According to r2SCAN+D4, monoclinic ZnC4N2H14Br4 (P2_1/c) has a theoretical density of 2.80 g cm⁻³ and a decomposition energy (negative if stable) of 56 meV/atom.